Computed values

* PtNi3 in R-3m, (11-20) surface, slab thickness = 6.5 Å: hybrid DFT (HSE06) (remark: doubtful) electron work function 4.38 eV
* ScRhCuAl in F-43m, (110) surface, slab thickness = 10.9 Å: DFT (PBEsol) electron work function 3.97 eV
* Ta4IrCo in P4/mcc, (101) surface, slab thickness = 9.8 Å: DFT-LDA electron work function 4.12 eV
* CrIr2 in P-62m, (10-10) surface, slab thickness = 12.4 Å: DFT (PBEsol) electron work function 5.07 eV